DFT results

Compound & Symmetry & System & measured & Theory & Remark & Result \\
\hline
ZnCuHf2O6 & R3 & - & - & MACE-MPA-0 (machine-learned potential) & without LO-TO splitting & maximum zone-center phonon frequency (no LO-TO splitting) 610 1/cm \\
CuBiO2 & Pma2 & - & - & DFT (LDA) & - & average volume per atom 16.0 Å^3/atom \\
MgVCo4Ga2 & P4/mmm & - & - & OFR2 & doubtful: it includes the strain energy of another functional's geometry & E_f -0.26 eV per atom \\
ordered Ta0.5Nb0.5Pd3 & P-6m2 & +2% biaxial strain parallel to (11-20) & - & DFT (r2SCAN) & - & average DOS within approximately ±0.2 eV of the Fermi level 0.483 states/eV per atom; strain energy 14.36 meV/atom; ⟨σ_∥⟩ (tension positive) 7.411 GPa \\
MoZr2Se3Te3 & P3m1 & - & - & SG4 & doubtful: it includes the strain energy of another functional's geometry & E_f -0.82 eV per atom \\
Pd6HfGe4 & P-6m2 & at the lattice parameters of Ni6HfGe4 & - & DFT (r2SCAN) & - & mean nearest-neighbour (NN) spacing 2.345 angstrom; mean distance between the Pd site and its first-shell neighbors 2.518 angstrom \\
Sc3Zn2In & P4/mmm & - & - & BEEF-vdW & - & wavenumber of the lowest-lying optical phonon at the Brillouin zone centre (negative if imaginary) 86.07 1/cm \\
In2MoO6 & I-42m & - & - & DFT (r2SCAN) & - & C33 246.7 GPa; C44 44.58 GPa; VRH Poisson's ratio 0.353; polycrystalline P-wave velocity 6.026 km/s; isotropic aggregate V_S 2.870 km/s; θ_D from elastic constants 409.5 K \\
Ru3GaGe2 & P6/mmm & ordered P6/mmm structure with 60% unlike-atom pairs & - & DFT (PBEsol) & - & average volume per atom 16.4 Å^3/atom \\
NiO & Fm-3m & -0.8% biaxial strain in the (001) plane & unstrained NiO (Fm-3m): ordered moment = 1.81 μB (single crystal, for Ni, spin moment gS, neutron diffraction) & HSEsol & not the ground state & highest spin moment of any atom 1.730 Bohr magnetons \\
AgVS2 & P63/mmc & - & - & DFT (PBEsol) & - & average volume per atom 16.4 Å^3/atom \\
CrAs2 & Pa-3 & - & - & DFT (r2SCAN) & - & average volume per atom 18.9 Å^3/atom \\